Simulation summary

According to r²SCAN, ordered MgSe0.5S0.5 (#166) has a shear modulus μ of 51 GPa and an E of 124 GPa.
According to r²SCAN, Ti2NbSb (#123) has a shear modulus μ of 73 GPa and an E of 185 GPa.
At the r²SCAN level, Zr8Sn4CN3 (P-3m1) shows a shear modulus μ of 80 GPa and an E of 203 GPa.
At the r²SCAN level, Mo3B2 (#127) shows a shear modulus μ of 186 GPa and an E of 467 GPa.
At the r²SCAN level, ZrAl2 (#65) shows a shear modulus μ of 84 GPa and an E of 200 GPa.
At the r2SCAN+rVV10 level, scheelite-type PbWO4 (I41/a) shows a shear modulus μ of 28 GPa and an E of 75 GPa.
According to r²SCAN, Sc6OsSb2 (#189) has a shear modulus μ of 47 GPa and an E of 119 GPa.
At the r2SCAN+rVV10 level, RbBe2(BO3)F2 (R32) shows a shear modulus μ of 40 GPa and an E of 98 GPa.
According to r²SCAN, Ho2Mn2C3 (#12) has a shear modulus μ of 79 GPa and an E of 200 GPa.
At the r²SCAN level, Sr2CuN2 (#139) shows a shear modulus μ of 36 GPa and an E of 93 GPa.
According to r²SCAN, BaGe3 (#194) has a shear modulus μ of 19 GPa and an E of 48 GPa.
At the r²SCAN level, Ga2AlAsTe3 (#1) shows a shear modulus μ of 25 GPa and an E of 61 GPa.